Calculated properties

Crystal & System & Method & Remark & Result \\
\hline
Σ3 [1-10] asymmetric tilt grain boundary with (441)/(225) boundary planes in fcc Ag & - & DFT (r2SCAN) & - & largest interstitial site radius, taken to the nearest atomic centre rather than the atom's surface 2.18 angstrom \\
hydrolytic cleavage of the tantalum–oxygen bond of the Ta2O5 model compound TaO(OH)2-OTaO(OH)2 facilitated by aqueous NH3 & 3 further explicit waters, etchant at 1 mol/L, hydrolysis & r2SCAN-D4/SMD//B3LYP-D4 & this method missed its lab check; rough, as its top isn't a saddle; the metal has fewer neighbors than in many solids, so may react far more easily than its film; the metal may hold too few waters; ωB97M-V's barriers on metals are below measured ones; forms with a further bridge, which can be much lower, were left out & Gibbs free energy barrier at 25 °C (largest rise from the reactants or any preceding minimum) 58.9 kJ/mol; log10 of the Eyring rate constant per bond (s⁻¹) at 25 °C and 1 M etchant 2.5 \\
AlHCl2(a) → AlHCl(a) + Cl(a) on the Al-terminated (001) face of θ-CuAl2 & - & optB88-vdW//rev-vdW-DF2 & the same calculation in rev-vdW-DF2 missed its lab check & transition-state energy relative to the adsorbed reactant 0.22 eV; transition-state level on the energy profile, with the gas-phase reactant as zero -1.54 eV \\
O⁺ fragment ion production via e⁻ + CoO(OH) → Co(OH) + O⁺ + 2e⁻ in the gas phase & - & B2GP-PLYP-D3(BJ)//ωB97X-D3(BJ) & not checked against measurements & thermochemical threshold E_th(0 K) 18.43 eV \\
the Σ3 (55-7)/(-1-13)[1-10] asymmetric tilt grain boundary in diamond-cubic Si & - & DFT-PBEsol & not checked against measurements; a lower structure may exist; may not be converged; the boundary was relaxed in a higher electronic state & work of separation, W_sep 2.33 J m⁻² \\
OH adsorbed on amorphous Al2O3 with 7.2 OH per nm² & coverage 0.90 per nm², reacted: OH2 (with H from the surface, on Al) & HSE06-D3//r2SCAN+rVV10 & not checked against measurements; one small patch, and a learned potential made the glass; the surface is metastable, as it has a lower form; other products may be lower & energy of reactive adsorption from the gas phase, negative for exothermic adsorption -1.18 eV \\
amorphous In-Ga oxide (In:Ga = 2:1) & O atom (bonded to 4 In at 2.17 to 2.22 Å), defect-free, quenched sample 2 & DFT (r2SCAN) & such values missed their lab check; a learned potential made the glass & ¹⁷O quadrupolar coupling constant C_Q 2.09 MHz; EFG asymmetry parameter η 0.66 \\
cluster of 5 Mo atoms on the bare (010) surface of α-MoO3 & lowest heaped or upright form & r2SCAN+rVV10 & an atom lies within the surface & closest Mo···Mo contact within the cluster 2.28 angstrom; minimum distance to surface O atoms 1.95 angstrom; cluster net charge from Bader analysis 5.73 e; Hirshfeld net spin population N↑ − N↓ of the cluster 0.0 μB; adhesion energy from a single-point free-cluster reference at the supported geometry (positive if bound) 18.20 eV \\
gas-phase dissociative electron attachment e⁻ + HfCpBr3 → HfCpBr2 + Br⁻ & - & PBE0-D3(BJ)//ωB97X-D3(BJ) & not checked against measurements & thermochemical threshold E_th(0 K) 1.06 eV \\
H transfer from adsorbed cyclo[C(CH)CCHCHCH] to the Si-terminated PtSi(011) surface (indexed with b < a < c) to form adsorbed cyclo[C(CH)CCCHCH] & - & harmonic transition-state theory on RPBE//rev-vdW-DF2 & - & log10(k_f/s⁻¹) at 200 °C -13.9; log10(k_f/s⁻¹) at 300 °C -9.3; log10(k_f/s⁻¹) at 400 °C -6.0; log10 of the site-normalized backward rate constant in s⁻¹ at unit coverages, 300 °C -0.9 \\
CH3NH on Co(0001) & - & rev-vdW-DF2 & this method missed its lab check & ΔE_f (vs. CH4(g), NH3(g), H2(g)) 0.47 eV \\
aqueous cleavage of the Si-O bond of Si(OH)2-O in the ring Si(OH)2O(Si(OH)2O) (a cluster model of strained SiO2) by acid hydrolysis with H3O⁺ & 3 further explicit waters, etchant at 1 mol/L, associative path & LC-ωPBE-D3(BJ)/SMD//B3LYP-D4 & this method missed its lab check; the vibrations don't confirm a saddle; probably too high, as the hydronium must stay beside the bond & Gibbs free energy of TS2 (Si–O bond cleavage with 2 H transfers) relative to the separated reactants at 25 °C 44.3 kJ/mol \\
wurtzite AlN with Sc on 37.5% of the cation sites & stress-free, one quasi-random Al30Sc18N48 cell, lowest unconstrained path found for polarization reversal in 48 formula units & HSE06 on r2SCAN+rVV10 geometries & not checked against measurements; its saddle is one of uniform reversal & energy barrier to polarisation reversal, ΔE_b 56.0 meV per formula unit \\
Cp adsorbed on Ni/Si-terminated NiSi(010) (axes b < a < c) & - & rev-vdW-DF2 & - & shortest adsorbate-to-substrate C–Si bond distance 1.91 angstrom; shortest adsorbate-to-substrate C–Ni bond distance 2.12 angstrom; length of the longest C-C bond within the adsorbed species 1.57 angstrom \\
CHCHC adsorbed on N/Ti-terminated TiN(100) & - & RPBE//rev-vdW-DF2 & the same calculation in rev-vdW-DF2 missed its lab check & formation energy relative to CH4(g) and H2(g) 6.14 eV \\
gas-phase dissociative electron attachment e⁻ + GeHMe2Cl → GeMe2Cl⁻ + H & - & CCSD(T)//ωB97X-D3(BJ) & not checked against measurements & thermochemical threshold E_th(0 K) 1.53 eV \\